DFT results

diamond (carbon), point defect Ag_C, charge +2, spin 1/2, about C3v symmetry, nucleus: C with 4 C at 1.52 to 1.54 Å, 3.64 Å from the atom with the most spin, mean of 3 alike by DD-PBE0 on HSE06 geometries -> A_iso(¹³C) 8.63 MHz, anisotropic ¹³C HFC A_aniso (A∥ = A_iso + 2A_aniso) 1.73 MHz, net spin within the atom's Voronoi cell 0.011 electrons
4H-SiC (space group P63mc), Au on Si's site, 4H polytype, charge -2, spin 1/2, on the hexagonal site of Si, about Cs symmetry, nucleus: C with 3 Si at 1.81 to 1.84 Å and 1 Au at 2.14 Å, 2.14 Å from the atom with the most spin, mean of 2 alike by r²SCAN on HSE06 geometries (remark: in a test radical the isotropic part was over 25% off the all-electron value) -> A_iso(¹³C) 40.8 MHz, anisotropic ¹³C HFC A_aniso (A∥ = A_iso + 2A_aniso) 23.1 MHz